Calculated properties

## Ba2LuAuO4(101) slab (P4/mmm)
r2SCAN results
γ_surf: 0.8 J m⁻²

## CuNbO3 (C2/m), (11-1) surface
r2SCAN+rVV10 results
γ_surf: 0.9 J m⁻²

## Zr3Zn (I4/mmm)
derived from r2SCAN, and from the RPA on the lowest face (on RPBE's orbitals, with r2SCAN's relaxation) results
shear modulus–atomic spacing product normalised to the RPA surface energy γ_RPA: 5.92

## ScSbTe3 (R3m)
HSE06 results
calculated electronic band gap: 0.9 eV

## diyttrium carbide electride
r2SCAN+rVV10 results
monolayer ionization potential: 3.67 eV
vacuum level offset ΔE_vac between the two sides of an isolated layer: 0.00 eV
calculated band gap increase from bulk to freestanding monolayer: 0.00 eV
total magnetic moment per area of an isolated single layer: 17.7 μB per nm²
energy cost of exfoliation per unit area (ΔE_exf): 120.1 meV Å⁻²

## MnSb3(111) slab (Im-3)
r2SCAN results
work function Φ: 4.4 eV

## ε-Ti2N (P42/mnm), (110) surface
r2SCAN results
remark: on (110), with the saddle 1.18 eV below the gas
r²SCAN barrier height Eb for dissociative chemisorption of gaseous H2O: 0.00 eV

## ZnInAsS (R3m)
HSE06 results
calculated minimum direct energy gap: 0.92 eV
calculated band gap with SOC: 0.79 eV